1. self-supporting (101)-cut sheet of orthorhombic HfO2 (polar space group Pmn2_1, No. 31) made up of 8 layers of cations, planes indexed in a 3.4 Å × 5.1 Å × 3.8 Å cell, no surface passivation, +/− faces refer to the polarization as cleaved: one-shot HSE06 on r2SCAN+rVV10 orbitals and geometries (remark: not checked against measurements) energy of the parent bulk crystal relative to the bulk monoclinic (P21/c) phase 136.2 meV per cation
2. a free-standing (001) film of 3 cation layers cut from polar orthorhombic (Pca21) ZrO2, polar axis c, 1×2 cell, with 1 × (O²⁻ added on the positive face and O²⁻ taken off on the negative face) per 53 Å² cell: r2SCAN on r2SCAN+rVV10 geometries (remark: not checked against measurements) energy of the parent bulk crystal relative to the bulk monoclinic (P21/c) phase 50.0 meV per cation
3. a free-standing (001) film of 6 cation layers cut from tetragonal (P42/nmc) Hf0.5Zr0.5O2, indexed on a 3.6 × 3.6 × 5.2 Å cell, Hf and Zr in alternate planes, with 1 × (O replaced by 2 F) on each face per 26 Å² cell: HSE06 on r2SCAN+rVV10 geometries (remark: not checked against measurements) energy of the parent bulk crystal relative to the bulk monoclinic (P21/c) phase 124.3 meV per cation